DFT results

Task: estimate the HISS result for interstitial Ru in monoclinic HfO2 (space group P21/c) (net spin 1 μB at charge -1 and 0 μB at charge -2) (remark: one charge is never the lowest (negative U); such values missed their lab check).
Answer: vertical photoionization energy for electron emission from charge state -2 1.96 eV